With DFT-PBEsol, we obtain for Li2AuAl3O6 [C2/m] (remark: doubtful: it includes the strain energy of another functional's geometry) a formation energy per atom of -2.34 eV/atom. With DFT-PBE, we obtain for MgS [P6_3mc] a formation energy per atom of -1.42 eV/atom. Experimentally, MgS (Fm-3m) has a formation enthalpy of -347 kJ/mol, or -1.8 eV/atom (298 K). With SevenNet-0 (machine-learned potential), we obtain for PbPtS4 [P-3m1] (remark: doubtful: it includes the strain energy of another functional's geometry) a formation energy per atom of -0.10 eV/atom. With DFT-r2SCAN, we obtain for NiAuSi4 [P4/mmm] (remark: doubtful: it includes the strain energy of another functional's geometry) a formation energy per atom of 0.05 eV/atom. Calculations on VWMo2S8 [P-6m2] with DFT (LDA) (remark: doubtful: it includes the strain energy of another functional's geometry) yield a formation energy per atom of -1.06 eV/atom. With DFT-PBEsol, we obtain for CoRhIr2Cu2 [Pmm2] a formation energy per atom of 0.13 eV/atom. With DFT-PBE, we obtain for Hf3TiO8 [P-4m2] (remark: doubtful: it includes the strain energy of another functional's geometry) a formation energy per atom of -3.23 eV/atom. With SevenNet-0+D3(BJ) (machine-learned potential), we obtain for CdMgZn2Se2Te2 [Cmm2] a formation energy per atom of -0.62 eV/atom. With DFT-PBEsol, we obtain for α′-NaV2O5 (initial space group Pmmn) a formation energy per atom of -2.41 eV/atom. With revPBE, we obtain for Mn2NiAuAs2 [R3m] (remark: doubtful: it includes the strain energy of another functional's geometry) a formation energy per atom of -0.07 eV/atom. With DFT-r2SCAN, we obtain for GeZrO3 [Amm2] (remark: doubtful: it includes the strain energy of another functional's geometry) a formation energy per atom of -2.53 eV/atom. Calculations on SnGeTe2 [Pmc2_1] with rVV10 yield a formation energy per atom of -0.17 eV/atom.